First-principles data

When an interstitial Cu atom complexed with N at the O position in α-aluminum oxide (R-3c) (charge +2, spin 1, about C1 symmetry, nucleus: Al with 5 O at 1.81 to 2.03 Å, 1 N at 1.95 Å and 1 Cu at 2.26 Å, 2.26 Å from the atom with the most spin) is calculated with r²SCAN on HSE06 geometries (remark: the isotropic part lacks core polarization), the a_iso(²⁷Al) is -5.03 MHz and the axial part b of the aluminum-27 hyperfine interaction (A∥ = A_iso + 2b) is 0.88 MHz. We ran r²SCAN on HSE06 geometries on Hf on Al's site next to a vacancy of Al in wurtzite AlN (P63mc) (charge +1, spin 3/2, about Cs symmetry, nucleus: Al with 4 N at 1.87 to 1.88 Å, 1.87 Å from the atom with the most spin, mean of 2 alike) (remark: the ground state is unsure; the isotropic part lacks core polarization) and found that its a_iso(²⁷Al) is -9.83 MHz and its axial part b of the aluminum-27 hyperfine interaction (A∥ = A_iso + 2b) is 0.31 MHz.